DFT results

With HSE06, we obtain for interstitial C diffusion in monoclinic ZrO2 [#14] (4+ charge state) an E_mig along [0 0 1] of 0.89 eV.